{"compound": "TaNb3PN3", "space_group": "Pm, monoclinic", "system": "O-on-N substitution (O_N) (site 2 of 3), 1 of 12 replaced", "method": "r2SCAN meta-GGA", "length of lattice vector a [Å]": 5.306, "b-axis lattice constant [Å]": 3.045, "c-axis lattice parameter [Å]": 6.008, "average distance from the impurity site to the 6 nearest atoms [Å]": 2.357, "relative change in volume per atom [%]": 0.192}
{"compound": "Ga2AlSb3", "space_group": "P3m1, trigonal", "system": "neutral Ga antisite on the Sb site (Ga_Sb) (site 1 of 6), 36 atoms per supercell", "method": "r2SCAN+D4", "remark": "doubtful: the moment doesn't fit the electron count, so bands are partly filled on this k-mesh", "total spin moment ms of the cell [μ_B]": 0.625, "maximum spin magnetic moment on a single atom [μ_B]": 0.042}
{"compound": "GaAlAs2", "space_group": "Cm, monoclinic", "system": "neutral As vacancy (V_As) (site 2 of 6), 36 atoms per supercell", "method": "r2SCAN meta-GGA", "calculated largest spacing between adjacent energy levels near the Fermi level [eV]": 0.449, "calculated HOMO-LUMO gap [eV]": 0.000}
{"compound": "Mg3ZnO4", "space_group": "Cmmm, orthorhombic", "method": "SevenNet-0 (machine-learned potential)", "cell volume per atom [Å3/atom]": 9.8}
{"compound": "InGaP2", "space_group": "P3m1, trigonal", "system": "Ru-on-Ga substitution (Ru_Ga) (site 1 of 3), 1 of 9 replaced", "method": "PBE0", "calculated HOMO-LUMO gap [eV]": 0.000}
{"compound": "MoRu", "space_group": "P-6m2, hexagonal", "method": "r2SCAN+rVV10", "density of states within about 0.4 eV of the Fermi energy [states/eV per atom]": 0.886}
{"compound": "CsI", "system": "(001) film, ca. 8 Å thick, outermost cesium exchanged for thallium", "method": "DFT (PBE)", "valence band maximum below the vacuum level [eV]": 5.77}
{"compound": "Ga2Al3As5", "space_group": "Cm, monoclinic", "system": "(11-20) surface plane, 6.0 Å thin film", "method": "DFT-LDA", "valence band maximum below the vacuum level [eV]": 5.32}